Computed values

Task: estimate the PBEsol result for a neutral Sc-on-Y antisite defect (Sc_Y) in YScN2 (P4/mmm) (32-atom cell, μi = μi(pure element)).
Answer: defect formation energy -0.5 eV

Task: estimate the PBE+D3(BJ) result for Ti2Cl3Br3 (Pm).
Answer: calculated density 3.605 g/cc, mean nearest-neighbour distance 2.460 Å, lattice constant a 6.248 Å, unit cell dimension b 5.769 Å, unit-cell edge length c 6.413 Å and cell angle beta (conventional cell) 118.3 degrees

Task: estimate the PBEsol result for TiNiSi2 (Pmmn).
Answer: lowest zone-center optical phonon frequency (negative if imaginary) 136.4 1/cm

Q: What does PBE give for the (010) surface of Rh2SiGe (Pmc21) (19.3 Å film)?
A: The work function is 4.3 eV.

Q: What does PBE give for the (010) surface of SnSiO4 (Cmmm) (6.5 Å film)?
A: The electron affinity χ is 5.9 eV.

Q: What does PBE give for a neutral Fe-on-Ni antisite defect (Fe_Ni) in FeNi4 (I4/m) (30-atom host supercell)?
A: The electronic DOS in a window of about ±0.4 eV centered on the Fermi energy is 1.112 states/eV per atom, the spin polarization near EF is -60.34 %, the total spin moment per cell is 33.59 Bohr magnetons and the max. atomic spin moment ms is 2.799 Bohr magnetons.

Q: What does PBEsol give for a neutral missing O atom (V_O) (site 4 of 6) in W3MoO12 (P4) (32-atom host supercell)?
A: The computed widest DOS gap near the Fermi level EF is 0.821 eV and the computed energy separation between the highest filled and lowest empty states is 0.000 eV.

Task: estimate the PBEsol result for substitutional Pd on the Cu site (Pd_Cu) (site 1 of 2) in famatinite-type Cu3SbSe4 (1/12 substitution).
Answer: lattice constant a 5.636 Å, unit-cell edge length c 11.26 Å, doped-site bond distance d_avg, averaged over the 4 nearest neighbours 2.440 Å and change in cell volume per atom 0.626 %

Q: What does RPBE give for a neutral missing Ti atom (Va_Ti) in TiVO4 (Cmmm) (24-atom cell, μi = μi(pure element)) (remark: doubtful: it includes the strain energy of another functional's geometry)?
A: The defect formation energy is 7.4 eV.

Task: estimate the PBEsol result for the rocksalt lead(II) telluride (001) surface (Fm-3m) (t_film = 16.1 Å).
Answer: surface energy per unit area 0.2 J/m2

In experiments on ZnO (P63mc), the electron affinity is 4.3 eV (n-type).
Q: What does PBEsol give for the BCT-zinc(II) oxide (110) surface (t_film = 5.9 Å)?
A: The electron affinity χ is 4.9 eV.

Q: What does PBE give for a freestanding sheet of MgGeBr6?
A: The computed widest DOS gap near the Fermi level EF is 3.541 eV and the computed energy separation between the highest filled and lowest empty states is 1.573 eV.

Q: What does r2SCAN give for Co3Pt2Ni3 (P4mm)?
A: The electronic DOS in a window of about ±0.4 eV centered on the Fermi energy is 0.934 states/eV per atom, the spin polarization near EF is -68.29 % and the max. atomic spin moment ms is 2.062 Bohr magnetons.

Task: estimate the Stillinger-Weber (force field) result for Cd3HgS2Se2 (Cm).
Answer: isotropic shear modulus μ (Hill approximation) 32.02 GPa, E_Hill 80.97 GPa, νH 0.264, polycrystalline longitudinal sound velocity 4.085 km/s, transverse elastic wave velocity in the polycrystal 2.312 km/s and θD from elastic constants 257.3 K

In experiments on bulk TiSi2 (C49, Cmcm), the band gap is 0 eV (metallic, no gap).
Q: What does PBEsol give for the (001) surface of C49 TiSi2 (Cmcm) (10.6 Å film)?
A: The computed energy gap is 0.0 eV.

Task: estimate the PBE+D3(BJ) result for a freestanding sheet of HfSTe (P3m1) (3-layer slab).
Answer: electronic DOS in a window of about ±0.2 eV centered on the Fermi energy 0.222 states/eV per atom

Task: estimate the r2SCAN result for KNaSbNbO6 (F-43m).
Answer: computed widest DOS gap near the Fermi level EF 3.172 eV and computed energy separation between the highest filled and lowest empty states 3.172 eV

Q: What does rSCAN give for the Mg3Au (0001) surface (P6_3/mmc) (t_film = 17.1 Å) (remark: doubtful: it includes the strain energy of another functional's geometry)?
A: The surface energy per unit area is 0.9 J/m2.

Task: estimate the PBEsol result for the HfTiSi2 (010) surface (Pmc2_1) (t_film = 5.1 Å).
Answer: work function 4.2 eV

Task: estimate the PBE result for Ti2NbN3 (I4/mmm).
Answer: lattice constant a 3.053 Å, unit-cell edge length c 12.91 Å, calculated density 6.365 g/cc, mean nearest-neighbour distance 2.113 Å and minimum atomic pair distance r_min 2.089 Å

Q: What does LDA give for substitutional Ge on the Si site (Ge_Si) (next to 2 Mo, 6 Si and 4 Ti) in TiMoSi2 (Pmm2) (1/16 substitution)?
A: The electronic DOS in a window of about ±0.4 eV centered on the Fermi energy is 0.471 states/eV per atom.

Q: What does vdW-DF give for Mo2TeS3 (Cm)?
A: The computed smallest direct gap is 1.321 eV.

Task: estimate the PBEsol result for a neutral H interstitial in Pb2Ge5Si5 (P3m1) (36-atom cell, from the pure elements).
Answer: defect formation energy 0.7 eV

Task: estimate the PBEsol result for substitutional Fe on the Ni site (Fe_Ni) (6-fold site) in CaCu5-type YNi5 (Fe doping level: 6.67%).
Answer: electronic DOS in a window of about ±0.4 eV centered on the Fermi energy 1.082 states/eV per atom, spin polarization near EF -34.86 %, total spin moment per cell 6.836 Bohr magnetons and max. atomic spin moment ms 2.630 Bohr magnetons